compound; symmetry; case; method; ⟨dNN⟩ [Å]; minimum first-shell distance around Te [Å]; longest Te–neighbour distance in the first coordination sphere [Å]
Mo3VS2Te6; Pmm2; +3% biaxial strain in the (010) plane, other dimensions held; rev-vdW-DF2; 2.625; 2.682; 2.805